Computed values

Q: What does DFT (PBEsol) give for a neutral silicon-on-tin antisite defect (Si_Sn) (next to 4 Ge) in Ge₄SiSn in Pm, monoclinic (24-atom supercell)?
A: The density of states within about 0.4 eV of the Fermi energy is 0.075 states/eV per atom.